* Ga2GeS [I-42d], at 4 GPa: HSE06 volume 21 Å³ per atom
* BCu₂GaS₄ [I4̄, No. 82]: r2SCAN+D4 volume 16 Å³ per atom
* Se₄TeW [P2/m, No. 10]: r2SCAN+rVV10 density of states within about 0.4 eV of the Fermi level 0.436 states/eV per atom, highest zone-centre vibration of the computed cell 229.3 cm⁻¹
* Au₂MgMnN₂Pd₄ [I4/mmm, No. 139]: PET-OMat-S (machine-learned potential) (remark: not the ground state) energy of formation -0.2 eV per atom
* Al₂Co₆InZr₃ [Immm, No. 71]: PBEsol density of states within about 0.4 eV of the Fermi level 0.605 states/eV per atom, spin polarisation near the Fermi level 30.92 %, shear modulus (Hill average) 84.42 GPa, Young's modulus (Hill average) 218.1 GPa, highest zone-centre vibration of the computed cell 316.2 cm⁻¹, largest spin moment on one atom 0.593 μB
* AgAlCuPt [F4̄3m, No. 216]: SevenNet-l3i5 (machine-learned potential) (remark: without LO-TO splitting) top optical phonon 214 cm⁻¹
* NbSbZr₂ [Ama2, No. 40]: SevenNet-0 (machine-learned potential) lowest optical phonon at the zone centre (negative if imaginary) 82.40 cm⁻¹
* Al₂Ga₃P₂Sb₃ [R3m, No. 160], +1% (0001) biaxial strain: HISS calculated smallest direct gap 1.198 eV, energy relative to the unstrained cell 2.519 meV/atom, mean in-plane stress, positive in tension 1.589 GPa